DFT results

r²SCAN+rVV10 with HSE06 band edges predicts that the Ba₃As₁₄(010) [P2₁/c]/InGaAs₂(112) [P-4m2] [zincblende (110)] interface has a VBO (Ba₃As₁₄ − InGaAs₂) of -0.94 eV and a CBO (Ba₃As₁₄ − InGaAs₂) of 0.26 eV. r²SCAN+rVV10 with dielectric-dependent hybrid r²SCAN band edges gives the AlGaAs₂(100) [P-4m2] [zincblende (110)]/CuAlSe₂(110) [I-42d] interface (remark: not checked against measurements) a VBO (AlGaAs₂ − CuAlSe₂) of 0.53 eV and a CBO (AlGaAs₂ − CuAlSe₂) of -0.17 eV. r²SCAN+rVV10 with HSE06 band edges gives the Ca₄P₂O(001) [I4/mmm]/GeAsSe(001) [Pnna] interface a VBO (Ca₄P₂O − GeAsSe) of 1.01 eV and a CBO (Ca₄P₂O − GeAsSe) of 0.77 eV. r²SCAN+rVV10 with HSE06 band edges gives the NdAlO₃(0001) [R-3c]/AgScO₂(0001) [R-3m] interface (remark: 4f levels left out) a VBO (NdAlO₃ − AgScO₂) of -1.31 eV and a CBO (NdAlO₃ − AgScO₂) of 0.84 eV. r²SCAN+rVV10 with HSE06 band edges predicts that the MnSe(100) [Fm-3m]/ZnSnP₂(110) [I-42d] interface has a VBO (MnSe − ZnSnP₂) of 0.03 eV and a CBO (MnSe − ZnSnP₂) of 0.51 eV. r²SCAN+rVV10 with HSE06 band edges predicts that the BaSiN₂(010) [Cmce]/SrO(100) [Fm-3m] interface has a VBO (BaSiN₂ − SrO) of 2.38 eV and a CBO (BaSiN₂ − SrO) of 1.74 eV. r²SCAN+rVV10 predicts that the CdGeAs₂(110) [I-42d]/CdSnP₂(110) [I-42d] interface (remark: not checked against measurements) has a VBO (CdGeAs₂ − CdSnP₂) of 0.32 eV and a CBO (CdGeAs₂ − CdSnP₂) of -0.39 eV. r²SCAN+rVV10 with HSE06 band edges predicts that the WO₃(001) [P4/nmm]/Ca₂Ta₂O₇(100) [Fd-3m] interface has a VBO (WO₃ − Ca₂Ta₂O₇) of -1.32 eV and a CBO (WO₃ − Ca₂Ta₂O₇) of -3.36 eV.